At the HSE06 level, a substitutional O impurity in diamond (carbon) (defect charge +1, electron spin 1/2, point symmetry close to C_3v) shows a net spin on all the C atoms of 0.92 electrons and a net spin on all the O atoms of 0.08 electrons. According to r2SCAN+rVV10//rev-vdW-DF2, the ligand dissociation step on Ru(0001) (BH2OC(CF3)(CHC(CF3)(O))* → hfac* + BH2*) (hfac: hexafluoroacetylacetonate) (remark: the same calculation in rev-vdW-DF2 missed its lab check) has an activation barrier from the adsorbed reactant of 0.74 eV and an energy of the transition state relative to the gas-phase reactant of -3.18 eV. At the r2SCAN on r2SCAN+rVV10 geometries level, the reaction Si-N + HF → Si-F + H-N of one molecule with one Si-N bond in hydrogenated amorphous silicon nitride (SiN:H) with 20% H (modelled as Si44N62H26) (at one 1.76 Å bond picked as typical, with the attacked Si bonded to 4 N, and the leaving N to 3 Si at angles of 120° and 122° to the bond) (remark: barely checked against measurements; the glass is a bond-switching model; probably about 0.2 eV too low, to judge by coupled cluster on molecules; the highest of 2 saddles; the attacked bond doesn't fully break; a higher saddle may lie on the way) shows a transition-state energy (relative to the free gas and the empty glass) of 0.75 eV and an activation barrier (from the molecule's lowest state beside the bond) of 0.97 eV. At the HSE06 level, the complex formed by a vacant Ga site and H at an interstitial site in indium gallium zinc oxide [P2/m] (cation-ordered cell, M = 1 μB at charge -1, M = 0 μB at charge -2) (remark: one charge is never the lowest (negative U); such energies were too low in their lab check) shows a vertical emission energy if radiative (electron capture at charge -1) of 0.57 eV, a vertical photoionization energy (electron release from charge -2) of 2.47 eV, a vertical emission energy if radiative (hole capture at charge -2) of 0.55 eV and a vertical photoionization energy (hole release from charge -1) of 2.45 eV. At the PBE0-D3(BJ)//ωB97X-D3(BJ) level, the gas-phase dissociation GeH2Me2 → GeHMe2 + H (remark: not checked against measurements) shows a bond dissociation energy at 0 K of 3.48 eV. At the ωB97M-V//ωB97X-D3(BJ) level, the O-transfer channel of the gas-phase MoCl4 + N2O reaction leading to MoOCl4 + N2 (remark: spin-contaminated) shows a Eckart tunneling factor at the highest transition state (100 °C, singlet path) of 5, a Eckart tunneling factor at the highest transition state (200 °C, singlet path) of 2.4, a Eckart tunneling factor at the highest transition state (300 °C, singlet path) of 1.8 and a Eckart tunneling factor at the highest transition state (400 °C, singlet path) of 1.5. According to rev-vdW-DF2//r2SCAN+rVV10, a full inhibitor layer of aniline (bound by aniline → C6H6N* + ½ H2) on bare Mo(110) (1.54 nm² cell, 2.6 molecules per nm²) (remark: r2SCAN+rVV10 missed its lab check on layers' densities and losses) has a mean reaction energy per molecule of -2.77 eV and a reaction energy of putting back the most weakly held molecule of -2.52 eV. According to optB88-vdW//rev-vdW-DF2, W(C2H5)Cl5* on W(110) (remark: the same calculation in rev-vdW-DF2 missed its lab check; some starts fell apart, so it may be short-lived) has a formation energy (against W(s), CH4(g), HCl(g) and H2(g)) of -2.79 eV. According to harmonic transition-state theory on r2SCAN+rVV10//rev-vdW-DF2, the surface reaction Al(C2H5)3Cl(ads) + TaCl4(ads) → Al(C2H5)2Cl(ads) + Ta(C2H5)Cl4(ads) on Al-terminated Al3Ta(110) (remark: the same calculation in rev-vdW-DF2 missed its lab check on barriers; the program warned about an electronic state; the surface itself rearranges) has a log10 of the forward rate constant in s⁻¹ (200 °C, per site at unit coverages) of -7.9, a log10 of the forward rate constant in s⁻¹ (300 °C, per site at unit coverages) of -4.6 and a log10 of the forward rate constant in s⁻¹ (400 °C, per site at unit coverages) of -2.2. According to LDA, wz-AlN with Hf and compensating vacancies on 18.8% and 6.25% of the cation lattice sites, respectively (fully relaxed, single Al36Hf9N48 SQS, single domain) (remark: not checked against measurements) has an elastic constant C11 of 302 GPa, an elastic constant C12 of 136 GPa, an elastic constant C13 of 116 GPa, an elastic constant C33 of 216 GPa and an elastic constant C44 of 92 GPa. According to transition-state theory on rev-vdW-DF2//r2SCAN+rVV10, the ligand transfer O* + SF4 → O-SF3* + F*, which hands F to a top W atom (originally bonded to 5 O) on bare monoclinic WO3(001) (1.08 nm² cell) (remark: not checked against measurements; a higher saddle may lie on the way; a lower path may exist) has a log10 of the rate of crossing the barrier in s⁻¹ (from the gas at 1 Torr, per free site, 150 °C) of -5.7, a log10 of the rate of crossing the barrier in s⁻¹ (from the gas at 1 Torr, per free site, 250 °C) of -4.6, a log10 of the rate of crossing the barrier in s⁻¹ (from the gas at 1 Torr, per free site, 350 °C) of -3.8, a log10 of the rate constant of crossing the barrier in s⁻¹ (from the adsorbed state, 150 °C) of -2.0, a log10 of the rate constant of crossing the barrier in s⁻¹ (from the adsorbed state, 250 °C) of 0.7 and a log10 of the rate constant of crossing the barrier in s⁻¹ (from the adsorbed state, 350 °C) of 2.6. According to B3LYP-D4/C-PCM, H3PO4-promoted Si–N hydrolysis of the silicon nitride model cluster Si(NH2)3-NHSiH3 in water (3 additional explicit H₂O, etchant at 1 mol L⁻¹, associative reaction path) (remark: this method missed its lab check; probably overstates the barrier, as another protonated group would leave first; ωB97M-V's Si-N barriers are far below those from measured etch rates) has a Gibbs energy rise at 25 °C (between the two points that set ωB97M-V's barrier) of 69.4 kJ/mol.